Simulation summary

Formula & Symmetry & Functional & Calculated electronic band gap [eV] \\
\hline
LiCdSb & P6$_3$mc & hybrid DFT (HSE06) & 0.66 \\